Relaxed structures from a DFT study of Si on C's site near the interface of SiO2 on 4H-SiC(11-20)

They can include metastable forms and reference structures, such as a clean host or a free molecule. Learned potentials proposed many of the starting structures, and made any amorphous part.

A periodic cell (C79H4O57Si107, charge +2, net moment 2 μB), relaxed in r2SCAN:
247
Lattice="10.6618 0 0 0 10.0772 0 0.455 0.5969 26.1351" pbc="T T T"
C 8.111 2.119 0.507
Si 2.813 0.166 0.601
C 2.831 2.085 0.576
Si 6.35 7.63 0.64
C 6.424 9.526 0.596
Si 8.126 0.22 0.691
Si 1.028 2.64 0.748
Si 6.338 2.731 0.747
Si 4.58 5.194 0.698
C 4.56 7.084 0.652
C 10.058 7.227 0.727
C 1.094 9.521 0.738
C 0.94 4.537 0.76
C 6.344 4.602 0.796
Si 9.928 5.358 0.759
Si 1.182 7.674 0.862
Si 5.455 0.158 2.139
Si 9.026 2.735 2.111
Si 0.13 0.179 2.199
C 5.469 2.045 2.244
C 0.127 2.062 2.247
Si 3.705 2.675 2.165
C 3.692 4.559 2.226
C 7.277 7.114 2.206
Si 3.728 7.72 2.229
Si 9.051 7.778 2.208
C 3.682 9.623 2.183
C 9.019 9.664 2.214
C 9.034 4.626 2.25
Si 1.92 5.168 2.262
Si 7.256 5.229 2.283
C 1.991 7.04 2.353
Si 2.808 0.175 3.725
Si 8.132 0.203 3.734
C 2.802 2.066 3.729
C 8.14 2.094 3.707
Si 6.385 7.738 3.738
C 1.034 9.615 3.747
C 6.363 9.622 3.712
Si 1.02 2.686 3.769
Si 6.357 2.688 3.762
C 1.023 4.567 3.8
C 6.356 4.578 3.798
Si 4.585 5.204 3.76
Si 9.916 5.217 3.782
C 4.619 7.104 3.762
C 9.92 7.12 3.768
Si 1.037 7.729 3.785
Si 0.137 0.178 5.276
Si 5.47 0.174 5.263
C 0.135 2.065 5.308
C 5.471 2.065 5.305
Si 3.692 2.688 5.273
Si 9.021 2.698 5.27
C 3.695 4.578 5.307
C 9.024 4.585 5.317
Si 1.922 5.204 5.312
Si 7.247 5.212 5.315
C 1.933 7.099 5.315
C 7.257 7.109 5.296
Si 3.709 7.731 5.281
Si 9.023 7.741 5.284
C 3.695 9.618 5.282
C 9.019 9.631 5.288
Si 2.81 0.175 6.817
Si 8.128 0.182 6.816
C 2.805 2.068 6.829
C 8.13 2.072 6.827
Si 1.026 2.692 6.834
Si 6.353 2.691 6.838
Si 4.584 5.208 6.838
Si 9.914 5.209 6.841
C 4.588 7.104 6.831
C 9.918 7.109 6.835
Si 1.025 7.738 6.797
Si 6.358 7.736 6.813
C 1.028 9.62 6.832
C 6.355 9.621 6.824
C 1.029 4.579 6.855
C 6.358 4.58 6.858
Si 10.779 0.206 8.338
C 1.927 7.098 8.346
Si 9.001 7.74 8.338
C 5.472 2.07 8.396
C 10.785 2.068 8.373
Si 3.692 2.688 8.368
Si 9.014 2.696 8.367
C 3.698 4.583 8.392
C 9.025 4.581 8.383
Si 1.916 5.188 8.39
Si 7.249 5.206 8.382
C 7.249 7.102 8.359
Si 3.712 7.736 8.355
C 3.696 9.615 8.375
C 9.017 9.622 8.371
Si 5.477 10.253 8.367
Si 0.898 7.854 9.684
C 2.804 2.055 9.907
C 8.143 2.072 9.929
Si 1.009 2.641 9.924
Si 6.367 2.695 9.934
C 1.013 4.505 9.908
C 6.377 4.582 9.938
Si 4.597 5.191 9.93
Si 9.918 5.19 9.915
C 4.636 7.096 9.883
C 9.882 7.101 9.898
Si 6.419 7.739 9.902
C 6.367 9.623 9.921
C 1.004 9.687 9.908
Si 2.816 10.254 9.904
Si 8.144 10.257 9.916
Si 3.709 2.636 11.446
Si 3.986 7.84 11.448
C 5.496 2.074 11.494
C 10.786 2.076 11.527
Si 9.018 2.695 11.476
C 3.748 4.502 11.475
C 9.05 4.589 11.472
Si 1.926 4.92 11.489
Si 7.268 5.207 11.477
Si 1.918 7.09 11.481
C 7.292 7.109 11.459
Si 9.058 7.746 11.474
C 9.018 9.624 11.471
C 3.73 9.672 11.474
Si 5.508 10.289 11.469
Si 10.781 10.268 11.495
C 2.755 2.033 12.938
C 8.11 2.053 13.021
C 6.397 4.576 13.04
Si 4.612 5.146 13.028
Si 9.955 5.214 13.007
C 4.697 7.037 12.954
Si 6.437 7.749 12.998
C 6.331 9.634 13.013
Si 2.787 10.246 13.032
Si 8.109 10.236 13.019
Si 1.017 2.681 13.115
Si 6.355 2.695 13.061
C 1.071 4.557 13.114
C 9.925 7.111 13.053
C 0.989 9.689 13.08
Si 0.952 7.866 13.317
Si 3.583 2.601 14.467
Si 8.974 2.74 14.489
C 9.042 4.616 14.516
Si 7.293 5.297 14.533
C 7.262 7.158 14.55
Si 3.877 7.685 14.454
C 3.733 9.526 14.52
C 8.994 9.563 14.518
C 5.373 2.043 14.591
C 3.738 4.505 14.614
Si 2 5.304 14.648
C 2.087 7.209 14.636
Si 8.999 7.709 14.608
Si 5.474 10.226 14.615
Si 10.686 10.258 14.608
C 10.72 2.05 14.657
H 8.479 9.945 15.411
H 2.874 2.087 15.655
O 4.764 7.262 15.782
O 5.475 2.691 15.9
O 6.441 5.001 15.888
O 0.962 5.055 15.868
O 9.718 6.928 15.894
O 0.586 9.479 15.924
O 3.093 9.502 15.85
O 6.211 9.463 15.866
O 8.443 2.342 15.999
O 0.332 2.459 16.045
Si 4.993 4.286 16.038
Si 10.017 5.311 15.97
Si 6.3 7.818 16.036
Si 1.822 8.44 16.077
Si 9.663 2.805 17.006
O 9.584 4.428 17.263
O 1.667 7.604 17.419
O 4.344 4.621 17.453
O 6.969 7.469 17.46
O 9.664 2.041 18.382
Si 4.545 4.274 19.022
Si 1.74 7.79 19.033
Si 7.188 8.114 18.959
O 8.628 8.869 18.982
O 5.871 9.039 19.15
O 3.971 2.812 19.287
O 3.321 8.028 19.257
O 6.119 4.302 19.359
O 0.646 8.929 19.392
O 3.742 10.427 19.624
O 3.751 5.326 19.922
O 1.398 6.467 19.898
Si 4.43 9.018 19.883
Si 9.305 2.094 19.963
Si 9.841 9.2 20.034
O 1.7 1.96 20.249
O 7.751 2.425 20.178
O 7.221 7.075 20.18
Si 3.295 1.73 20.251
O 9.682 0.645 20.516
Si 6.87 3.681 20.659
O 10.169 3.197 20.755
Si 2.474 5.685 20.842
Si 0.996 2.951 21.318
O 7.753 4.84 21.335
O 1.767 4.365 21.421
O 9.72 8.358 21.394
O 4.628 8.633 21.435
Si 7.192 6.321 21.616
O 3.707 1.774 21.809
O 5.786 3.25 21.752
O 3.033 6.597 22.061
O 5.67 6.326 22.177
Si 4.434 7.347 22.399
Si 4.996 2.197 22.665
O 1.016 2.266 22.795
O 8.123 6.965 22.771
Si 8.992 8.325 22.828
O 5.908 0.915 22.966
O 7.995 9.554 23.133
Si 7.198 0.652 23.901
O 8.088 2.014 23.914
O 4.452 7.883 23.919
O 4.545 2.882 24.045
O 10.052 3.77 24.039
O 10.149 8.266 23.964
Si 0.864 3.118 24.156
O 2.227 4.011 24.337
O 7.595 4.554 24.422
Si 8.651 3.298 24.719
Si 3.646 3.666 25.108
Si 3.977 8.354 25.369
Si 10.314 8.98 25.39
O 6.483 10.474 25.368
O 4.322 5.096 25.52
Si 7.776 5.796 25.477
O 7.457 7.422 25.453
O 0.988 9.95 25.515
O 3.885 9.992 25.473
O 9.168 10.118 25.516
O 0.762 2.444 25.633
H 6.02 2.876 25.726
O 9.385 5.655 25.662
O 2.488 7.742 25.691
H 1.921 5.528 26.023

A periodic cell (C79H4O57Si107), relaxed in r2SCAN:
247
Lattice="10.6618 0 0 0 10.0772 0 0.455 0.5969 26.1351" pbc="T T T"
C 8.092 2.111 0.506
Si 2.796 0.155 0.612
C 2.812 2.076 0.578
Si 6.331 7.622 0.647
C 6.407 9.518 0.601
Si 8.107 0.211 0.698
Si 4.561 5.186 0.708
C 4.543 7.075 0.656
C 10.041 7.22 0.716
C 1.078 9.513 0.741
Si 1.007 2.631 0.753
Si 6.319 2.722 0.754
C 0.922 4.527 0.757
C 6.326 4.593 0.798
Si 9.91 5.351 0.76
Si 1.166 7.667 0.861
Si 9.009 2.727 2.118
Si 5.437 0.147 2.15
Si 0.115 0.17 2.207
C 5.452 2.035 2.245
C 0.108 2.053 2.245
Si 3.687 2.665 2.176
C 3.674 4.548 2.227
C 9.016 4.617 2.244
C 7.259 7.105 2.203
Si 3.708 7.709 2.24
Si 9.035 7.768 2.205
C 3.664 9.613 2.186
C 9.003 9.656 2.21
Si 1.901 5.159 2.267
Si 7.238 5.221 2.289
C 1.973 7.028 2.34
Si 2.791 0.163 3.739
Si 8.117 0.192 3.741
C 2.785 2.055 3.732
C 8.124 2.084 3.702
C 9.902 7.11 3.744
Si 6.366 7.728 3.747
C 1.017 9.605 3.744
C 6.346 9.612 3.713
Si 1.003 2.676 3.777
Si 6.342 2.678 3.77
C 1.007 4.556 3.796
C 6.34 4.568 3.796
Si 4.568 5.194 3.77
Si 9.9 5.208 3.78
C 4.6 7.094 3.763
Si 1.023 7.715 3.784
Si 0.124 0.164 5.29
Si 5.454 0.162 5.277
C 0.122 2.054 5.308
C 5.456 2.055 5.306
Si 3.678 2.677 5.287
Si 9.009 2.688 5.274
C 3.68 4.567 5.308
C 9.01 4.572 5.305
Si 1.906 5.197 5.315
Si 7.233 5.202 5.319
C 1.911 7.091 5.294
C 7.238 7.099 5.29
Si 3.685 7.717 5.295
Si 9.009 7.729 5.27
C 3.678 9.607 5.286
C 9.002 9.621 5.282
Si 2.795 0.158 6.838
Si 8.114 0.172 6.826
C 2.796 2.055 6.836
C 8.12 2.061 6.82
Si 1.015 2.681 6.846
Si 6.345 2.68 6.847
Si 4.574 5.198 6.849
Si 9.904 5.201 6.832
C 4.566 7.093 6.834
C 9.897 7.099 6.786
Si 1.018 7.717 6.798
Si 6.331 7.721 6.822
C 1.013 9.607 6.832
C 6.339 9.61 6.825
C 1.02 4.568 6.85
C 6.348 4.567 6.854
C 1.922 7.087 8.301
Si 8.967 7.725 8.288
C 5.472 2.056 8.401
C 10.781 2.054 8.375
Si 3.69 2.675 8.384
Si 9.013 2.68 8.367
C 3.699 4.568 8.396
C 9.018 4.564 8.364
Si 1.916 5.186 8.39
Si 7.244 5.201 8.383
C 7.202 7.096 8.355
Si 3.69 7.713 8.382
C 3.686 9.6 8.388
C 8.998 9.614 8.365
Si 5.465 10.235 8.386
Si 10.773 10.261 8.363
C 9.855 7.095 9.742
Si 0.922 7.794 9.69
C 2.811 2.039 9.92
C 8.146 2.049 9.926
Si 1.017 2.632 9.934
Si 6.373 2.684 9.945
C 1.028 4.494 9.907
C 6.386 4.577 9.939
Si 4.598 5.186 9.946
Si 9.929 5.193 9.883
C 4.565 7.089 9.95
Si 6.377 7.716 9.934
C 6.354 9.604 9.937
C 0.995 9.665 9.907
Si 2.8 10.229 9.934
Si 8.136 10.231 9.935
Si 9.151 7.715 11.349
C 9.074 4.556 11.44
C 5.51 2.061 11.506
C 10.81 2.057 11.537
Si 3.724 2.621 11.464
Si 9.041 2.68 11.462
C 3.78 4.487 11.485
Si 1.98 4.938 11.48
Si 7.304 5.202 11.474
C 7.356 7.1 11.464
Si 3.791 7.781 11.545
C 3.706 9.645 11.505
C 9.031 9.601 11.501
Si 10.793 10.238 11.525
Si 5.487 10.263 11.489
Si 1.61 7.075 11.62
C 10.509 6.944 12.416
Si 10.09 5.197 12.901
C 2.78 1.996 12.958
C 8.149 2.084 13.024
C 6.44 4.599 13.048
Si 4.647 5.165 13.03
C 4.748 7.05 12.969
Si 6.5 7.765 13.003
C 6.357 9.648 13.024
Si 1.066 2.67 13.121
Si 6.388 2.71 13.064
C 1.155 4.509 13.12
Si 2.752 10.203 13.064
Si 8.132 10.252 13.068
C 0.934 9.66 13.151
Si 0.524 7.91 13.779
Si 3.878 7.687 14.437
Si 3.61 2.606 14.47
Si 9.038 2.832 14.458
C 9.138 4.74 14.486
Si 7.378 5.375 14.509
C 3.757 9.527 14.531
C 5.403 2.062 14.59
C 3.767 4.517 14.622
C 7.422 7.238 14.554
Si 5.483 10.24 14.606
C 10.761 2.107 14.674
Si 2.015 5.327 14.665
C 2.081 7.23 14.663
C 8.933 9.762 14.706
Si 10.682 10.34 14.674
Si 9.152 7.923 14.977
H 8.367 10.319 15.459
H 2.92 2.103 15.675
O 4.812 7.263 15.755
O 5.537 2.726 15.897
O 0.963 5.12 15.896
O 6.499 5.057 15.857
O 3.158 9.512 15.895
O 6.204 9.49 15.881
O 8.462 2.467 15.968
Si 5.057 4.319 16.002
Si 10.021 5.376 16.043
Si 6.335 7.846 16.002
O 0.656 9.559 15.985
O 0.365 2.513 16.079
Si 1.881 8.473 16.098
O 9.581 6.937 16.284
Si 9.68 2.844 16.998
O 9.609 4.442 17.314
O 4.419 4.65 17.437
O 6.947 7.512 17.469
O 1.699 7.653 17.454
O 9.617 2.032 18.359
Si 4.571 4.286 18.995
Si 7.194 8.139 18.952
O 8.634 8.902 18.989
Si 1.754 7.818 19.053
O 5.889 9.072 19.204
O 4.019 2.81 19.262
O 3.337 8.027 19.317
O 6.132 4.33 19.39
O 0.664 8.958 19.431
O 3.73 10.433 19.637
Si 9.3 2.109 19.941
O 3.736 5.306 19.903
O 1.397 6.49 19.91
Si 4.44 9.038 19.912
Si 9.846 9.227 20.038
Si 3.31 1.758 20.232
O 1.718 2.009 20.226
O 7.75 2.433 20.204
O 7.245 7.086 20.169
O 9.696 0.674 20.521
O 10.174 3.221 20.716
Si 6.878 3.696 20.68
Si 2.478 5.697 20.832
Si 0.993 2.977 21.302
O 7.767 4.854 21.348
O 1.754 4.394 21.431
O 9.711 8.385 21.397
O 4.629 8.669 21.472
Si 7.204 6.339 21.603
O 3.712 1.808 21.794
O 5.798 3.272 21.78
O 3.051 6.602 22.052
O 5.678 6.347 22.156
Si 4.441 7.361 22.406
Si 4.993 2.212 22.671
O 1 2.282 22.775
O 8.124 6.978 22.767
Si 8.983 8.342 22.829
O 5.896 0.924 22.968
O 7.974 9.56 23.129
Si 7.183 0.656 23.91
O 8.075 2.016 23.911
O 4.453 7.87 23.933
O 10.034 3.764 24.035
O 10.141 8.281 23.959
O 4.526 2.881 24.05
Si 0.85 3.119 24.151
O 2.216 4.006 24.329
O 7.58 4.551 24.421
Si 8.635 3.295 24.731
Si 3.627 3.66 25.121
Si 3.964 8.346 25.381
Si 10.299 8.982 25.396
O 6.465 10.473 25.369
O 4.305 5.091 25.522
Si 7.756 5.789 25.486
O 7.436 7.414 25.452
O 0.965 9.955 25.513
O 3.869 9.985 25.474
O 9.142 10.113 25.512
O 0.75 2.441 25.624
H 6.004 2.877 25.728
O 9.366 5.649 25.658
O 2.468 7.742 25.677
H 1.904 5.521 26.022

A periodic cell (C79H4O57Si107), relaxed in r2SCAN:
247
Lattice="10.6618 0 0 0 10.0772 0 0.455 0.5969 26.1351" pbc="T T T"
C 8.107 2.119 0.508
Si 2.81 0.162 0.608
C 2.828 2.083 0.577
Si 6.348 7.629 0.647
C 6.423 9.525 0.601
Si 8.123 0.218 0.698
Si 4.577 5.193 0.707
C 4.559 7.082 0.651
C 10.056 7.227 0.723
C 1.092 9.519 0.739
Si 1.024 2.639 0.756
Si 6.335 2.73 0.755
C 0.938 4.535 0.76
C 6.342 4.601 0.799
Si 9.925 5.358 0.766
Si 1.181 7.675 0.864
Si 5.453 0.155 2.148
Si 9.025 2.735 2.121
Si 0.131 0.178 2.205
C 5.467 2.043 2.245
C 0.124 2.061 2.247
Si 3.703 2.673 2.174
C 3.69 4.556 2.226
C 9.032 4.625 2.25
C 7.276 7.113 2.203
Si 3.725 7.717 2.236
Si 9.051 7.776 2.214
C 3.68 9.621 2.182
C 9.019 9.664 2.212
Si 1.917 5.167 2.268
Si 7.254 5.229 2.291
C 1.989 7.037 2.343
Si 2.807 0.172 3.734
Si 8.133 0.2 3.742
C 2.8 2.064 3.729
C 8.139 2.093 3.705
Si 6.385 7.736 3.746
C 1.033 9.614 3.742
C 6.363 9.62 3.71
Si 1.018 2.685 3.777
Si 6.357 2.686 3.77
C 1.023 4.565 3.798
C 6.356 4.576 3.798
Si 4.584 5.203 3.769
Si 9.916 5.217 3.788
C 4.619 7.103 3.758
C 9.92 7.119 3.761
Si 1.041 7.724 3.789
Si 0.141 0.173 5.286
Si 5.471 0.171 5.272
C 0.136 2.063 5.306
C 5.471 2.063 5.304
Si 3.693 2.686 5.282
Si 9.024 2.697 5.277
C 3.695 4.576 5.306
C 9.026 4.583 5.315
Si 1.921 5.207 5.317
Si 7.249 5.211 5.322
C 1.931 7.101 5.299
C 7.258 7.108 5.29
Si 3.706 7.727 5.288
Si 9.029 7.737 5.293
C 3.696 9.616 5.279
C 9.02 9.629 5.283
Si 2.81 0.169 6.827
Si 8.133 0.177 6.825
C 2.808 2.065 6.828
C 8.133 2.07 6.824
Si 1.028 2.692 6.842
Si 6.357 2.689 6.846
Si 4.586 5.209 6.845
Si 9.92 5.211 6.846
C 4.587 7.102 6.824
C 9.924 7.109 6.825
Si 1.04 7.728 6.806
Si 6.358 7.73 6.821
C 1.031 9.618 6.825
C 6.357 9.619 6.819
C 1.033 4.577 6.852
C 6.361 4.578 6.856
C 1.925 7.102 8.318
C 7.258 7.103 8.342
Si 9.008 7.73 8.346
Si 10.788 0.2 8.351
C 5.477 2.066 8.394
C 10.789 2.068 8.368
Si 3.696 2.686 8.375
Si 9.023 2.695 8.371
C 3.702 4.58 8.391
C 9.031 4.579 8.381
Si 1.92 5.2 8.395
Si 7.258 5.21 8.385
Si 3.709 7.722 8.368
C 3.699 9.609 8.372
C 9.021 9.62 8.363
Si 5.478 10.246 8.375
Si 0.922 7.821 9.723
C 2.809 2.049 9.904
C 8.15 2.068 9.924
Si 1.016 2.645 9.927
Si 6.376 2.691 9.938
C 1.022 4.507 9.911
C 6.386 4.577 9.935
Si 4.607 5.196 9.933
Si 9.928 5.201 9.917
C 4.671 7.094 9.867
C 9.868 7.103 9.878
Si 6.422 7.726 9.893
C 6.377 9.617 9.915
C 1.003 9.686 9.894
Si 2.812 10.24 9.913
Si 8.151 10.249 9.917
Si 3.717 2.633 11.444
Si 3.956 7.795 11.435
C 5.503 2.065 11.49
C 10.792 2.071 11.523
Si 9.028 2.692 11.474
C 3.756 4.492 11.473
C 9.058 4.585 11.47
Si 1.941 4.946 11.496
Si 7.278 5.208 11.476
Si 1.925 7.108 11.481
C 7.3 7.105 11.455
Si 9.069 7.732 11.473
C 9.025 9.617 11.467
C 3.74 9.662 11.465
Si 5.502 10.274 11.466
Si 10.794 10.255 11.493
C 2.756 2.023 12.93
C 8.115 2.048 13.016
C 6.404 4.571 13.04
Si 4.62 5.15 13.019
Si 9.961 5.223 13.007
C 4.721 7.034 12.955
Si 6.434 7.737 12.997
C 6.337 9.628 13.01
Si 2.783 10.226 13.016
Si 8.113 10.226 13.013
Si 1.02 2.679 13.113
Si 6.362 2.69 13.056
C 1.075 4.552 13.116
C 9.9 7.112 13.077
C 0.985 9.681 13.085
Si 0.966 7.826 13.265
Si 3.861 7.673 14.43
Si 3.584 2.593 14.452
Si 8.982 2.733 14.48
C 9.043 4.609 14.516
Si 7.295 5.298 14.531
C 3.734 9.516 14.507
C 8.992 9.56 14.518
C 5.372 2.037 14.58
C 3.738 4.499 14.608
Si 1.997 5.313 14.646
C 7.259 7.158 14.562
Si 8.995 7.702 14.599
Si 5.465 10.218 14.598
Si 10.693 10.244 14.595
C 10.718 2.034 14.653
C 2.081 7.204 14.655
H 8.474 9.949 15.403
H 2.879 2.084 15.645
O 4.748 7.261 15.782
O 3.078 9.507 15.839
O 5.475 2.686 15.899
O 0.961 5.044 15.874
O 6.442 4.996 15.892
O 9.708 6.922 15.906
O 0.578 9.469 15.927
O 6.199 9.466 15.866
O 8.442 2.342 15.998
Si 4.993 4.279 16.014
Si 10.017 5.31 15.96
Si 6.282 7.818 16.015
Si 1.818 8.425 16.049
O 0.334 2.451 16.053
Si 9.666 2.809 16.988
O 9.585 4.428 17.266
O 4.349 4.61 17.445
O 1.67 7.629 17.431
O 6.935 7.486 17.467
O 9.66 2.051 18.379
Si 7.174 8.134 18.945
Si 4.547 4.268 19.003
Si 1.74 7.806 19.027
O 8.622 8.882 18.985
O 5.868 9.073 19.175
O 4.033 2.781 19.284
O 3.328 8.009 19.286
O 6.113 4.338 19.375
O 0.652 8.948 19.414
O 3.69 10.411 19.648
Si 9.298 2.107 19.949
O 3.714 5.282 19.916
O 1.385 6.486 19.902
Si 4.422 9.021 19.893
Si 9.837 9.214 20.03
Si 3.301 1.742 20.249
O 1.714 2.019 20.24
O 7.745 2.443 20.176
O 7.211 7.095 20.176
O 9.674 0.66 20.515
Si 6.868 3.7 20.66
O 10.158 3.205 20.757
Si 2.458 5.696 20.836
Si 0.985 2.977 21.321
O 7.756 4.858 21.333
O 1.727 4.403 21.45
O 9.715 8.376 21.395
O 4.631 8.646 21.449
Si 7.189 6.339 21.605
O 3.713 1.789 21.808
O 5.795 3.265 21.763
O 3.037 6.604 22.051
O 5.668 6.332 22.17
Si 4.434 7.354 22.402
Si 5 2.21 22.669
O 1.014 2.275 22.791
O 8.116 6.982 22.764
Si 8.987 8.339 22.827
O 5.909 0.926 22.969
O 7.989 9.567 23.128
Si 7.196 0.662 23.91
O 8.086 2.023 23.913
O 4.45 7.881 23.922
O 4.543 2.89 24.047
O 10.05 3.77 24.039
O 10.143 8.276 23.962
Si 0.864 3.122 24.159
O 2.23 4.011 24.333
O 7.597 4.559 24.422
Si 8.65 3.302 24.733
Si 3.643 3.666 25.12
Si 3.976 8.353 25.377
Si 10.31 8.984 25.396
O 6.48 10.476 25.369
O 4.321 5.098 25.522
Si 7.773 5.796 25.488
O 7.454 7.421 25.452
O 0.978 9.957 25.51
O 3.882 9.993 25.471
O 9.157 10.119 25.513
O 0.762 2.446 25.631
H 6.019 2.885 25.728
O 9.383 5.654 25.663
O 2.483 7.747 25.681
H 1.919 5.528 26.024

A periodic cell (C79H4O57Si107, charge +1, net moment 1 μB), relaxed in r2SCAN:
247
Lattice="10.6618 0 0 0 10.0772 0 0.455 0.5969 26.1351" pbc="T T T"
C 8.102 2.12 0.506
Si 2.805 0.165 0.605
C 2.823 2.085 0.576
Si 6.342 7.631 0.644
C 6.418 9.526 0.599
Si 8.117 0.22 0.694
Si 4.572 5.195 0.702
C 4.553 7.084 0.651
C 10.051 7.229 0.724
C 1.087 9.521 0.738
Si 1.019 2.641 0.752
Si 6.33 2.731 0.75
C 0.932 4.537 0.758
C 6.336 4.602 0.797
Si 9.92 5.36 0.761
Si 1.176 7.676 0.86
Si 5.448 0.157 2.143
Si 9.02 2.736 2.114
Si 0.125 0.18 2.2
C 5.462 2.045 2.244
C 0.118 2.063 2.246
Si 3.698 2.675 2.169
C 3.684 4.558 2.226
C 9.026 4.627 2.248
C 7.27 7.114 2.204
Si 3.719 7.719 2.232
Si 9.045 7.778 2.21
C 3.675 9.623 2.182
C 9.013 9.665 2.212
Si 1.911 5.169 2.263
Si 7.248 5.23 2.286
C 1.983 7.038 2.343
Si 2.8 0.174 3.728
Si 8.127 0.202 3.737
C 2.795 2.065 3.729
C 8.134 2.094 3.705
Si 6.378 7.738 3.742
C 1.027 9.615 3.742
C 6.356 9.622 3.711
Si 1.013 2.686 3.771
Si 6.352 2.688 3.764
C 1.016 4.566 3.797
C 6.349 4.577 3.797
Si 4.578 5.204 3.763
Si 9.91 5.218 3.782
C 4.612 7.104 3.761
C 9.913 7.12 3.762
Si 1.033 7.726 3.783
Si 0.134 0.175 5.279
Si 5.464 0.173 5.266
C 0.13 2.064 5.306
C 5.465 2.065 5.304
Si 3.687 2.688 5.276
Si 9.018 2.698 5.27
C 3.689 4.578 5.306
C 9.019 4.584 5.314
Si 1.914 5.207 5.31
Si 7.242 5.212 5.315
C 1.923 7.101 5.299
C 7.25 7.109 5.293
Si 3.697 7.729 5.284
Si 9.02 7.739 5.286
C 3.689 9.617 5.28
C 9.013 9.631 5.283
Si 2.803 0.172 6.82
Si 8.126 0.179 6.818
C 2.801 2.067 6.83
C 8.127 2.071 6.824
Si 1.021 2.693 6.835
Si 6.351 2.689 6.839
Si 4.58 5.208 6.839
Si 9.911 5.211 6.839
C 4.58 7.103 6.829
C 9.911 7.109 6.827
Si 1.028 7.73 6.796
Si 6.349 7.733 6.816
C 1.023 9.619 6.825
C 6.351 9.62 6.821
C 1.026 4.579 6.852
C 6.354 4.578 6.856
Si 10.781 0.203 8.342
C 1.918 7.101 8.315
Si 8.998 7.733 8.341
C 5.472 2.067 8.395
C 10.783 2.07 8.37
Si 3.691 2.686 8.37
Si 9.016 2.696 8.364
C 3.696 4.581 8.392
C 9.023 4.581 8.38
Si 1.913 5.196 8.386
Si 7.248 5.207 8.38
C 7.238 7.101 8.354
Si 3.697 7.729 8.357
C 3.694 9.611 8.374
C 9.014 9.621 8.365
Si 5.473 10.249 8.368
Si 0.917 7.834 9.701
C 2.806 2.051 9.909
C 8.146 2.069 9.927
Si 1.011 2.642 9.922
Si 6.37 2.691 9.934
C 1.018 4.505 9.909
C 6.379 4.579 9.938
Si 4.597 5.187 9.931
Si 9.922 5.196 9.91
C 4.625 7.092 9.892
C 9.87 7.102 9.878
Si 6.415 7.733 9.904
C 6.368 9.618 9.92
C 1 9.69 9.893
Si 2.808 10.246 9.905
Si 8.149 10.252 9.913
Si 3.713 2.631 11.446
C 5.5 2.066 11.494
C 10.794 2.071 11.528
Si 9.026 2.691 11.473
C 3.756 4.495 11.478
C 9.058 4.585 11.469
Si 1.936 4.926 11.49
Si 7.277 5.204 11.475
Si 1.908 7.093 11.467
C 7.3 7.105 11.459
Si 9.074 7.738 11.463
Si 3.984 7.827 11.47
C 9.026 9.618 11.467
C 3.73 9.662 11.476
Si 5.51 10.28 11.469
Si 10.794 10.258 11.488
C 2.762 2.028 12.94
C 8.117 2.047 13.017
C 6.406 4.571 13.039
Si 4.622 5.143 13.027
Si 9.969 5.211 13.001
C 4.712 7.034 12.966
C 9.95 7.107 13.046
Si 6.447 7.743 13
C 6.338 9.63 13.013
Si 2.794 10.24 13.036
Si 8.119 10.229 13.013
Si 1.025 2.677 13.115
Si 6.364 2.69 13.06
C 1.083 4.552 13.117
C 1.001 9.681 13.082
Si 1.002 7.85 13.315
Si 3.592 2.596 14.464
Si 8.985 2.733 14.482
C 9.053 4.61 14.512
Si 7.305 5.293 14.529
C 7.283 7.154 14.549
Si 3.884 7.68 14.461
C 3.745 9.521 14.525
C 9.007 9.556 14.512
C 5.381 2.04 14.589
C 3.748 4.501 14.615
Si 9.021 7.702 14.595
Si 5.48 10.223 14.613
Si 10.7 10.249 14.601
C 10.726 2.039 14.654
Si 2.01 5.305 14.654
C 2.101 7.204 14.668
H 8.489 9.933 15.404
H 2.885 2.087 15.655
O 4.782 7.261 15.789
O 5.485 2.69 15.903
O 0.971 5.039 15.873
O 6.453 5 15.888
O 9.733 6.921 15.891
O 0.594 9.473 15.924
O 3.099 9.504 15.861
O 6.227 9.463 15.865
O 8.447 2.339 15.995
O 0.337 2.449 16.05
Si 5.005 4.283 16.029
Si 10.028 5.304 15.963
Si 6.317 7.818 16.027
Si 1.833 8.433 16.079
Si 9.668 2.802 16.997
O 9.589 4.425 17.261
O 4.356 4.62 17.448
O 1.667 7.618 17.438
O 6.979 7.477 17.462
O 9.66 2.043 18.38
Si 4.549 4.278 19.015
Si 1.742 7.803 19.042
Si 7.193 8.121 18.956
O 8.632 8.881 18.988
O 5.875 9.045 19.159
O 3.99 2.811 19.29
O 3.325 8.028 19.277
O 6.12 4.318 19.367
O 0.653 8.946 19.413
O 3.738 10.429 19.63
O 3.742 5.322 19.915
O 1.394 6.48 19.909
Si 4.434 9.023 19.89
Si 9.304 2.104 19.958
Si 9.842 9.213 20.041
O 1.705 1.978 20.245
O 7.751 2.435 20.18
O 7.228 7.079 20.177
Si 3.299 1.737 20.251
O 9.682 0.658 20.522
O 10.17 3.208 20.748
Si 6.869 3.689 20.663
Si 2.473 5.692 20.841
Si 0.995 2.961 21.317
O 7.754 4.846 21.34
O 1.763 4.377 21.426
O 9.717 8.37 21.399
O 4.634 8.644 21.443
Si 7.194 6.329 21.613
O 3.707 1.78 21.81
O 5.784 3.255 21.754
O 3.039 6.603 22.059
O 5.671 6.333 22.17
Si 4.437 7.355 22.403
Si 4.995 2.204 22.669
O 1.011 2.273 22.792
O 8.121 6.973 22.769
Si 8.987 8.334 22.831
O 5.905 0.921 22.968
O 7.987 9.561 23.129
Si 7.193 0.657 23.907
O 8.081 2.021 23.912
O 4.453 7.885 23.922
O 4.539 2.89 24.045
O 10.044 3.771 24.036
O 10.144 8.273 23.965
Si 0.857 3.122 24.157
O 2.223 4.012 24.332
O 7.589 4.557 24.421
Si 8.644 3.301 24.726
Si 3.638 3.668 25.114
Si 3.972 8.356 25.374
Si 10.307 8.985 25.394
O 6.475 10.476 25.368
O 4.314 5.099 25.52
Si 7.768 5.797 25.483
O 7.449 7.422 25.452
O 0.975 9.958 25.511
O 3.878 9.995 25.471
O 9.154 10.119 25.513
O 0.755 2.448 25.631
H 6.012 2.881 25.728
O 9.377 5.655 25.661
O 2.48 7.748 25.681
H 1.913 5.53 26.022
